Formula & Symmetry & Case & Theory & Result \\
\hline
hexagonal molybdenum monophosphide & P-6m2, No. 187 & isolated [0001] wire in vacuum, 0.48 nm in diameter,, 4-atom Mo2P2 repeat unit & DFT-r2SCAN & share of the bulk's bonds lost in the ideal cut (bonds of up to 2.94 Å) 50 %; share of undercoordinated atoms in the ideal cut 100 % \\
hexagonal cobalt metal & P63/mmc, No. 194 & isolated [0001] wire in vacuum, 0.58 nm in diameter,, 10 atoms/cell & DFT-PBEsol & share of the bulk's bonds lost in the ideal cut (bonds of up to 2.92 Å) 40 %; share of undercoordinated atoms in the ideal cut 100 % \\
orthorhombic Ru2Si & Pnma, No. 62 & isolated [100] wire in vacuum, 0.43 nm in diameter,, 6-atom Ru4Si2 repeat unit & DFT-r2SCAN & share of the bulk's bonds lost in the ideal cut (bonds of up to 2.94 Å) 56 %; share of undercoordinated atoms in the ideal cut 100 % \\
cubic gold & Fm-3m, No. 225 & isolated [110] wire in vacuum, 0.55 nm in diameter,, 4 atoms/cell & DFT-r2SCAN & share of the bulk's bonds lost in the ideal cut (bonds of up to 3.5 Å) 46 %; share of undercoordinated atoms in the ideal cut 100 % \\
Ir & Fm-3m & free-standing 0.44 nm diameter [111] nanowire, 7 atoms per repeat & DFT-r2SCAN & share of the bulk's bonds lost in the ideal cut (bonds of up to 3.27 Å) 57 %; share of undercoordinated atoms in the ideal cut 100 % \\
orthorhombic platinum monosilicide & Pnma, No. 62 & isolated [010] wire in vacuum, 0.86 nm in diameter,, 14-atom Pt7Si7 repeat unit & DFT-r2SCAN & share of the bulk's bonds lost in the ideal cut (bonds of up to 2.9 Å) 30 %; share of undercoordinated atoms in the ideal cut 79 % \\
NiAl & Pm-3m & free-standing 1.46 nm diameter [110] nanowire, 58 atoms per repeat, as Al29Ni29 & DFT-r2SCAN & share of the bulk's bonds lost in the ideal cut (bonds of up to 2.97 Å) 18 %; share of undercoordinated atoms in the ideal cut 55 % \\
Os & P63/mmc & free-standing 1.16 nm diameter [10-10] nanowire, 36 atoms per repeat & DFT-r2SCAN & share of the bulk's bonds lost in the ideal cut (bonds of up to 3.21 Å) 22 %; share of undercoordinated atoms in the ideal cut 67 % \\
tetragonal tungsten silicide & I4/mmm, No. 139 & isolated [110] wire in vacuum, 1.26 nm in diameter,, 42-atom W14Si28 repeat unit & DFT-r2SCAN & share of the bulk's bonds lost in the ideal cut (bonds of up to 3.13 Å) 20 %; share of undercoordinated atoms in the ideal cut 64 % \\
cubic AlPt & P213, No. 198 & isolated [110] wire in vacuum, 1.5 nm in diameter,, 84-atom Al42Pt42 repeat unit & DFT-r2SCAN & share of the bulk's bonds lost in the ideal cut (bonds of up to 3.12 Å) 18 %; share of undercoordinated atoms in the ideal cut 57 % \\